First-principles data

Mg3CdZn2Se6 (P3m1) by PBE → lowest Γ-point phonon frequency excluding acoustic modes (imaginary reported as negative) 26.15 1/cm